Computed values

Q: What does PBEsol+D3(BJ) give for V<sub>Sb</sub><sup>0</sup> (site 2 of 4) in AlIn<sub>2</sub>PSb<sub>2</sub> (space group P3m1, trigonal) (cell size N<sub>atoms</sub> = 48)?
A: The computed HOMO-LUMO gap is 0.000 eV.

Task: estimate the optB88-vdW result for K substituting for Sr in antiperovskite Sr3SnO (space group Pm-3m) (1 in 21).
Answer: computed HOMO-LUMO gap 0.000 eV

Q: What does GFN1-xTB (tight binding) give for Mo3GaSe3 (space group P63/m)?
A: The computed HOMO-LUMO gap is 0.000 eV.

Task: estimate the r2SCAN meta-GGA result for P<sub>N</sub><sup>0</sup> (site 2 of 2) in Ga<sub>4</sub>N<sub>3</sub>P (space group I-42m, tetragonal) (cell size N<sub>atoms</sub> = 32).
Answer: computed HOMO-LUMO gap 0.021 eV